When Ba-substituted Pbca ZrO₂ (antipolar orthorhombic), Ba/(all cations) = 3.12%, compensating O vacancy site fraction = 1.56% (coherent with the (111) plane of the polar phase at -3% biaxial strain, in its own most stable orientation, one SQS supercell (Zr₃₁BaO₆₃)) is calculated with HSE06 on r2SCAN+rVV10 geometries (remark: not checked against measurements), the energy difference from the polar Pca2_1 film, E − E_film(Pca2_1) is -29.0 meV per formula unit.
When Sc-substituted polar orthorhombic ZrO₂ with Sc on 6.25% of cation sites and 1.56% of the O sites vacant to compensate it (coherent with the (111) plane of the polar phase at +1% biaxial strain, in its own most stable orientation, one SQS supercell (Zr₃₀Sc₂O₆₃)) is calculated with r²SCAN (remark: not checked against measurements), the energy difference from the polar Pca2_1 film, E − E_film(Pca2_1) is 0.0 meV per formula unit.
We ran GGA-PBEsol on monoclinic (P21/c) HfO2 with Sr on 3.12% of the cation sites and compensating vacancies on 1.56% of the O sites (clamped to the polar phase's (001) plane at +3% biaxial strain, in its own lowest orientation, one quasi-random Hf31SrO63 cell) (remark: not checked against measurements) and found that its energy difference from the polar Pca2_1 film, E − E_film(Pca2_1) is -109.6 meV per formula unit.
When the antipolar o-phase of HfO₂ with space group P 2_1/b 2_1/c 2_1/a (Pbca) (in-plane lattice fixed to the polar phase's (011) plane at -1% biaxial strain, most stable orientation of this phase) is calculated with GGA-PBEsol (remark: not checked against measurements), the energy difference from the polar Pca2_1 film, E − E_film(Pca2_1) is -19.2 meV per formula unit.
When antipolar orthorhombic (Pbca) HfO2 with Ce on 6.25% of the cation sites (clamped to the polar phase's (001) plane at -2% biaxial strain, in its own lowest orientation, one quasi-random Hf30Ce2O64 cell) is calculated with DFT-LDA (remark: not checked against measurements), the energy difference from the polar Pca2_1 film, E − E_film(Pca2_1) is -44.5 meV per formula unit.
We ran HSE06 on r2SCAN+rVV10 geometries on tetragonal (P42/nmc) Hf₀.₅Zr₀.₅O₂:Mg with Mg at a cation-site fraction of 3.12% and compensating V_O at an O-site fraction of 1.56% (coherent with the (001) plane of the polar phase at 0% biaxial strain, in its own most stable orientation, one SQS supercell (Zr₁₆Hf₁₅MgO₆₃)) (remark: the same calculation in r2SCAN+rVV10 missed its lab check) and found that its energy difference from the polar Pca2_1 film, E − E_film(Pca2_1) is 44.0 meV per formula unit.
When the polar Pca2₁ phase of Hf₀.₅Zr₀.₅O₂ with 6.25 cat.% Ti (coherent with the (001) plane of the polar phase at +1% biaxial strain, in its own most stable orientation, one SQS supercell (Hf₁₅Zr₁₅Ti₂O₆₄)) is calculated with HSE06 on r2SCAN+rVV10 geometries (remark: not checked against measurements), the energy difference from the polar Pca2_1 film, E − E_film(Pca2_1) is -3.6 meV per formula unit.
We ran GGA-PBEsol on ZrO₂ in the tetragonal P42/nmc phase with 6.25% cerium substitution on the cation sublattice (coherent with the (111) plane of the polar phase at +2% biaxial strain, in its own most stable orientation, one SQS supercell (Zr₃₀Ce₂O₆₄)) (remark: the same calculation in r2SCAN+rVV10 missed its lab check; the tetragonal cell is distorted, and is tetragonal only on average) and found that its energy difference from the polar Pca2_1 film, E − E_film(Pca2_1) is 7.7 meV per formula unit.
When the antipolar o-phase of ZrO₂ with space group P 2_1/b 2_1/c 2_1/a (Pbca) (in-plane lattice fixed to the polar phase's (001) plane at -2% biaxial strain, most stable orientation of this phase) is calculated with r2SCAN+rVV10 (remark: not checked against measurements), the energy difference from the polar Pca2_1 film, E − E_film(Pca2_1) is -43.2 meV per formula unit.
We ran r²SCAN on Ba-substituted Pbca HfO₂ (antipolar orthorhombic), Ba/(all cations) = 3.12%, compensating O vacancy site fraction = 1.56% (coherent with the (111) plane of the polar phase at +3% biaxial strain, in its own most stable orientation, one SQS supercell (Hf₃₁BaO₆₃)) (remark: not checked against measurements) and found that its energy difference from the polar Pca2_1 film, E − E_film(Pca2_1) is 3.9 meV per formula unit.
We ran HSE06 on r2SCAN+rVV10 geometries on Mg-substituted Pbca HfO₂ (antipolar orthorhombic), Mg/(all cations) = 3.12%, compensating O vacancy site fraction = 1.56% (coherent with the (001) plane of the polar phase at -3% biaxial strain, in its own most stable orientation, one SQS supercell (Hf₃₁MgO₆₃)) (remark: not checked against measurements) and found that its energy difference from the polar Pca2_1 film, E − E_film(Pca2_1) is -95.0 meV per formula unit.
When antipolar orthorhombic (Pbca) Hf0.5Zr0.5O2 with La on 6.25% of the cation sites and compensating vacancies on 1.56% of the O sites (clamped to the polar phase's (001) plane at -1% biaxial strain, in its own lowest orientation, one quasi-random Hf15Zr15La2O63 cell) is calculated with r2SCAN+rVV10 (remark: not checked against measurements), the energy difference from the polar Pca2_1 film, E − E_film(Pca2_1) is -15.0 meV per formula unit.
When tetragonal (P42/nmc) ZrO₂:Gd with Gd at a cation-site fraction of 6.25% and compensating V_O at an O-site fraction of 1.56% (coherent with the (001) plane of the polar phase at 0% biaxial strain, in its own most stable orientation, one SQS supercell (Zr₃₀Gd₂O₆₃)) is calculated with r2SCAN+rVV10 (remark: this method missed its lab check), the energy difference from the polar Pca2_1 film, E − E_film(Pca2_1) is 6.6 meV per formula unit.
We ran GGA-PBEsol on tetragonal (P42/nmc) Hf₀.₅Zr₀.₅O₂:Sc with Sc at a cation-site fraction of 6.25% and compensating V_O at an O-site fraction of 1.56% (coherent with the (111) plane of the polar phase at 0% biaxial strain, in its own most stable orientation, one SQS supercell (Hf₁₅Zr₁₅Sc₂O₆₃)) (remark: the same calculation in r2SCAN+rVV10 missed its lab check) and found that its energy difference from the polar Pca2_1 film, E − E_film(Pca2_1) is 33.0 meV per formula unit.
When Al-substituted Pbca HfO₂ (antipolar orthorhombic), Al/(all cations) = 6.25%, compensating O vacancy site fraction = 1.56% (coherent with the (111) plane of the polar phase at +1% biaxial strain, in its own most stable orientation, one SQS supercell (Hf₃₀Al₂O₆₃)) is calculated with r2SCAN+rVV10 (remark: not checked against measurements), the energy difference from the polar Pca2_1 film, E − E_film(Pca2_1) is 0.9 meV per formula unit.
When P21/c ZrO₂ with 6.25% of the cations replaced by Y, charge-balanced by O vacancies at 1.56% site concentration (coherent with the (001) plane of the polar phase at -1% biaxial strain, in its own most stable orientation, one SQS supercell (Zr₃₀Y₂O₆₃)) is calculated with HSE06 on r2SCAN+rVV10 geometries (remark: not checked against measurements), the energy difference from the polar Pca2_1 film, E − E_film(Pca2_1) is -39.1 meV per formula unit.
When P21/c Hf₀.₅Zr₀.₅O₂ with 3.12% of the cations replaced by Ca, charge-balanced by O vacancies at 1.56% site concentration (coherent with the (001) plane of the polar phase at 0% biaxial strain, in its own most stable orientation, one SQS supercell (Zr₁₆Hf₁₅CaO₆₃)) is calculated with r²SCAN (remark: not checked against measurements), the energy difference from the polar Pca2_1 film, E − E_film(Pca2_1) is -40.3 meV per formula unit.
When Al-substituted Pbca ZrO₂ (antipolar orthorhombic), Al/(all cations) = 6.25%, compensating O vacancy site fraction = 1.56% (coherent with the (001) plane of the polar phase at +1% biaxial strain, in its own most stable orientation, one SQS supercell (Zr₃₀Al₂O₆₃)) is calculated with r²SCAN (remark: not checked against measurements), the energy difference from the polar Pca2_1 film, E − E_film(Pca2_1) is 15.0 meV per formula unit.
When antipolar orthorhombic (Pbca) Hf0.5Zr0.5O2 with Ga on 6.25% of the cation sites and compensating vacancies on 1.56% of the O sites (clamped to the polar phase's (111) plane at 0% biaxial strain, in its own lowest orientation, one quasi-random Hf15Zr15Ga2O63 cell) is calculated with DFT-LDA (remark: not checked against measurements), the energy difference from the polar Pca2_1 film, E − E_film(Pca2_1) is -4.9 meV per formula unit.
We ran HSE06 on r2SCAN+rVV10 geometries on monoclinic (P21/c) Hf0.5Zr0.5O2 with Gd on 6.25% of the cation sites and compensating vacancies on 1.56% of the O sites (clamped to the polar phase's (001) plane at -1% biaxial strain, in its own lowest orientation, one quasi-random Hf15Zr15Gd2O63 cell) (remark: not checked against measurements) and found that its energy difference from the polar Pca2_1 film, E − E_film(Pca2_1) is -36.4 meV per formula unit.
We ran r2SCAN+rVV10 on centrosymmetric orthorhombic (Pbcn) HfO₂ with Si dopants on 6.25% of the metal sites (coherent with the (001) plane of the polar phase at -1% biaxial strain, in its own most stable orientation, one SQS supercell (Hf₃₀Si₂O₆₄)) (remark: not checked against measurements) and found that its energy difference from the polar Pca2_1 film, E − E_film(Pca2_1) is 34.6 meV per formula unit.
When tetragonal (P42/nmc) HfO2 with Ti on 6.25% of the cation sites (clamped to the polar phase's (001) plane at -2% biaxial strain, in its own lowest orientation, one quasi-random Hf30Ti2O64 cell) is calculated with r²SCAN (remark: the same calculation in r2SCAN+rVV10 missed its lab check; the tetragonal cell is distorted, and is tetragonal only on average), the energy difference from the polar Pca2_1 film, E − E_film(Pca2_1) is 40.0 meV per formula unit.
We ran r²SCAN on tetragonal (P42/nmc) Hf₀.₅Zr₀.₅O₂:Y with Y at a cation-site fraction of 6.25% and compensating V_O at an O-site fraction of 1.56% (coherent with the (111) plane of the polar phase at +2% biaxial strain, in its own most stable orientation, one SQS supercell (Hf₁₅Zr₁₅Y₂O₆₃)) (remark: the same calculation in r2SCAN+rVV10 missed its lab check; the tetragonal cell is distorted, and is tetragonal only on average) and found that its energy difference from the polar Pca2_1 film, E − E_film(Pca2_1) is 7.8 meV per formula unit.
When Ca-substituted Pbca HfO₂ (antipolar orthorhombic), Ca/(all cations) = 3.12%, compensating O vacancy site fraction = 1.56% (coherent with the (111) plane of the polar phase at -3% biaxial strain, in its own most stable orientation, one SQS supercell (Hf₃₁CaO₆₃)) is calculated with r²SCAN (remark: not checked against measurements), the energy difference from the polar Pca2_1 film, E − E_film(Pca2_1) is -25.5 meV per formula unit.